{"formula": "amorphous mixed oxide of indium, gallium and zinc in the atomic proportions 1:1:2", "case": "In atom (bonded to 5 O at 2.05 to 2.51 Å), sample 1, generated by quenching, no defect introduced", "xc": "r²SCAN with semicore states", "remark": "such values missed their lab check, which had only other elements; a learned potential made the glass", "quadrupole coupling C_Q of ¹¹⁵In [MHz]": -355}
{"formula": "amorphous mixed oxide of indium, gallium and zinc in the atomic proportions 2:1:3", "case": "Ga atom (bonded to 4 O; to 5 O without the defect; 2.57 Å from the defect) at an O vacancy (charge +2; the missing O was bonded to 1 In, 1 Ga and 2 Zn; nearest metals Zn at 2.1 Å, Zn at 2.1 Å, In at 2.4 Å, Ga at 2.6 Å and In at 3.0 Å)", "xc": "LAK on r²SCAN geometries", "remark": "such values missed their lab check; a learned potential made the glass", "quadrupole coupling C_Q of ⁷¹Ga [MHz]": 24.9}
{"formula": "Te vacancy (V_Te) in an unsupported 2H-MoTe₂ monolayer", "xc": "HSE06", "remark": "may be a broken-symmetry spin state; such sites, shapes and spins missed their lab check", "net spin moment (charge -1) [μB]": 1}
{"formula": "Si-doped rutile TiO₂ (2 Si replacing Ti in 8 formula units)", "case": "stress-free monoclinic Cm structure, one SQS configuration, indexed on the ideal rutile cell with a ≤ b", "xc": "LDA", "remark": "not checked against measurements; its symmetry isn't settled", "lattice constant a [Å]": 4.473, "lattice constant b [Å]": 4.473, "lattice constant c [Å]": 2.866, "volume per formula unit [Å³]": 28.66, "largest deviation of a cell angle from 90° [degrees]": 0.9}
{"formula": "N loss from TaNBr₃* to give TaBr₃* and N* on N-terminated ε-TaN(10-11)", "xc": "r²SCAN+rVV10//rev-vdW-DF2", "remark": "this method puts whole depositions too far uphill", "reaction energy (each species adsorbed separately) [eV]": 0.95}
{"formula": "fcc Cu Σ9 (221)[1-10] symmetrical tilt grain boundary containing Si", "case": "Cu-site substitution, solute areal density 1.3 nm⁻²", "xc": "r²SCAN", "shortest Si-Cu distance [Å]": 2.33, "Bader charge of the Si solute [e]": 0.13, "expansion normal to the boundary, relative to the clean one [Å]": -0.02}
{"formula": "gaseous W(OH)", "case": "name: hydroxotungsten", "xc": "r²SCAN-D4//ωB97X-D3(BJ)", "remark": "a ground state's spin is unsure", "electronic energy of the sextet relative to the quartet [eV]": -0.45}
{"formula": "beta-Ga₂O₃", "sg": "C2/m", "case": "Hᵢ–V_{Ga} complex, charge -2, on the Ga site with 4 O at 1.84 to 1.87 Å, the Ga site with 4 O at 1.84 to 1.87 Å and the Ga site with 4 O at 1.84 to 1.87 Å, atom: O with 3 Ga at 1.89 to 1.94 Å, 2.0 Å from the defect", "xc": "HSE06 ΔSCF on r²SCAN geometries", "remark": "such values missed their lab check", "core-level O 1s binding-energy shift (relative to the same site in the perfect crystal) [eV]": -1.85, "core-level O 1s binding-energy shift (relative to the mean over O's sites in the perfect crystal) [eV]": -1.75}
{"formula": "freestanding HfO₂ membrane with (110) faces and 6 cation layers, derived from the tetragonal P42/nmc polymorph", "case": "indexing cell 3.6 Å × 3.6 Å × 5.2 Å, HF uptake of 2 per 26 Å² per side", "xc": "HSE06 on r²SCAN+rVV10 geometries", "remark": "not checked against measurements; it may have no barrier to the lower form; only metastable", "surface energy (mean of both faces, relative to the crystal and free HF at 0 K) [J/m²]": -0.96, "energy relative to the bulk monoclinic (P21/c) phase and free HF at 0 K [meV per cation]": -104.8}
{"formula": "the gas-phase dissociation SiF(NH2)⁻ → Si(NH2) + F⁻", "xc": "ωB97M-V//ωB97X-D3(BJ)", "remark": "not checked against measurements; the ion is at best metastable", "dissociation energy at 0 K [eV]": 2.66}
{"formula": "alpha-cristobalite SiO₂ (101) surface carrying 4.9 × 10¹⁴ NH₂/cm²", "case": "band of the rock of NH2 bonded to Si (mixed with the Si-N stretch of NH2 bonded to Si; motion of the slab's own bonds; 8 modes per cell) at the reacting site before the step N-H* + HfCl4 → N-HfCl3* + HCl, 1.6 nm² per periodic cell", "xc": "r²SCAN+rVV10", "remark": "one of several forms of this termination", "share of the named motion in the band [%]": 70}
{"formula": "LuPt2B", "sg": "P6222", "case": "r2SCAN structure", "xc": "r²SCAN+SOC", "mean Fermi velocity [×10⁵ m/s]": 3.07}